| formula | space group | theory | volume per atom [A^3/atom] |
|---|---|---|---|
| vanadium niobium nitride VNb2N3 | P-6m2 | PET-OMAD-S (machine-learned potential) | 10.0 |
| Li-Mg-Ag compound LiMg2Ag3 | P-3m1 | PET-OMAD-S (machine-learned potential) | 16.9 |